DFT results

crystal	symmetry	case	theory	surface formation energy [J/m²]
orthorhombic Ir2S3 (iridium(III) sulfide)	No. 60	(100) surface, S-terminated, with Ir beneath	DFT-r2SCAN	1.05